Simulation summary

According to r2SCAN+rVV10, calibrated, Cs3Sn2H4F7 (C2/m) has an isomer shift of ¹¹⁹Sn of 0.89 mm/s.

According to r2SCAN+rVV10, calibrated, monoclinic SnO(SeO$_{4}$) (C2/c) has an isomer shift of ¹¹⁹Sn of 0.20 mm/s.

According to r2SCAN+rVV10, calibrated, monoclinic BeSnF$_{4}$ (beryllium tin fluoride) (C2/c) has an isomer shift of ¹¹⁹Sn of 1.85 mm/s.

According to r2SCAN+rVV10, calibrated, monoclinic SnPO$_{3}$F$_{3}$ (P2/c) has an isomer shift of ¹¹⁹Sn of 0.14 mm/s.

At the r2SCAN+rVV10, calibrated level, monoclinic CaSnSiO$_{5}$ (C2/c) shows an isomer shift of ¹¹⁹Sn of 0.00 mm/s.

According to r2SCAN+rVV10, calibrated, orthorhombic Eu$_{2}$SnCl$_{6}$ (europium tin chloride) (Immm) has an isomer shift of ¹¹⁹Sn of 4.38 mm/s.